Within PBEsol on r2SCAN+rVV10 geometries, a free-standing (100) film of 6 cation layers cut from β (C2/m) Ga2O3 (indexed on a 12.2 × 3.0 × 5.8 Å cell, 2×1 cell, bare, doped with 2 Zn for Ga and 1 O vacancy per 35 Å² cell, dopants in the second cation layer) (remark: the same calculation in r2SCAN+rVV10 missed its lab check) is found to have an E_seg relative to the middle of the film (negative means favorable) of -0.042 eV per Zn.
an isolated slab of 6 cation layers cleaved from bulk rutile SnO2 (P42/mnm) along the (110) plane (2×1 cell, bare, doped with 1 Zn for Sn and 1 O vacancy per 43 Å² cell, dopants in the outermost cation layer) was studied in one-shot HSE06 on r2SCAN+rVV10 orbitals and geometries (remark: the same calculation in r2SCAN+rVV10 missed its lab check), where its E_seg relative to the middle of the film (negative means favorable) equals -1.878 eV per Zn.